First-principles data

LAK ΔSCF on r2SCAN geometries gives an In atom (with a share of the trapped electrons; neighbours O at 2.14, 2.16 and 2.18 Å; nearest metal Zn at 2.54 Å; 2.04 Å from the defect) at an O vacancy holding one H (charge -1; as H on metal; the missing O was bonded to 2 In, 1 Ga and 1 Zn; nearest metals Zn at 1.6 Å, In at 2.0 Å, In at 2.7 Å, Ga at 3.3 Å and Zn at 3.4 Å) in low-density amorphous structure of InGaZnO4 at 5.53 grams per cubic centimetre (remark: not checked against measurements; a learned potential made the glass; metals trap two of the electrons, and in HSE06 such forms are almost never as stable as charge +1; includes a lasting rearrangement of the glass; without the cell's charged background, about 0.2 eV higher per unit of positive charge) an In 3d core-level binding energy shift relative to the In average in the defect-free film of -0.39 eV.